First-principles data

We ran optPBE-vdW on inverse Heusler Fe2CoSi [F-43m] and found that its mean atomic volume is 11.1 Å3/atom.

We ran PET-OMAD-S (machine-learned potential) on ordered In$_{0.5}$Al$_{0.5}$Se [I$\bar{4}$2d, No. 122] (under 0.5 GPa pressure) and found that its mean atomic volume is 26.1 Å3/atom.